Simulation summary

AlBr2 adsorbed on Mo(110) / rev-vdW-DF2 (remark: some starts fell apart, so it may be short-lived) / d(Al_ads–Mo_surf), shortest 2.64 Å / d(Br_ads–Mo_surf), shortest 2.92 Å / Al–Br bond length in the adsorbate 2.39 Å